First-principles data

| Compound | Space group | Method | Remark | ω_max(Γ) [cm^-1] |
|---|---|---|---|---|
| ScY2GaN4 | Cmmm | SevenNet-l3i5 (machine-learned potential) | without LO-TO splitting | 624 |